{"compound": "cubic Fe2Pd", "space_group": "Fd-3m", "method": "r2SCAN", "calculated electronic band gap [eV]": 0.0}
{"compound": "rhombohedral Sc3CrO6", "space_group": "R-3", "method": "HSE06", "ΔE_f [eV/atom]": -3.4}